DFT results

ordered Sn₀.₅Ge₀.₅Se₂ (space group P-3m1, no. 164), sheared by +4.5% between the [0001] and [1-100] axes
functional: PBE+D3
density of states within about 0.4 eV of the Fermi level: 0.275 states/eV per atom
energy relative to the unstrained cell: -0.921 meV/atom
shear stress: -0.031 GPa

ReMo₂HfS₈ (space group P3m1, no. 156)
functional: PBE+D3(BJ)
density of states within about 0.4 eV of the Fermi level: 0.267 states/eV per atom
spin polarisation near the Fermi level: 13.14 %
largest spin moment on one atom: 0.375 μB